Computed values

According to r²SCAN, Ta substituting for Si at an undissociated 60° dislocation in Si (space group Fd-3m, #227) (Burgers vector 1/2⟨110⟩, line along ⟨110⟩, glide plane (111), core structure: glide set, with a 5/7 ring and its core atoms paired along the line, one defect per 15.4 Å of line) (remark: this method missed its lab check; the clean dislocation would itself be charged) has a defect–dislocation binding energy at midgap E_F, q = +1 at the core and q = 0 in the bulk, positive for attraction of 1.77 eV.